When CsBiIn2Br6 in R3 is calculated with GW (G0W0 from r2SCAN), the calculated band gap Eg is 4.09 eV.
We ran GLLB-SC on tetragonal GeSi3 in P-4m2, No. 115 (at 1 GPa) and found that its calculated band gap Eg is 0.63 eV.
When Ga4BAs5 in I-4m2 (+1% uniaxial strain along [100]) is calculated with optB88-vdW, the calculated band gap Eg is 0.34 eV.
When CoNi3Ag2 in P2/m is calculated with LDA (VWN), the calculated band gap Eg is 0.00 eV.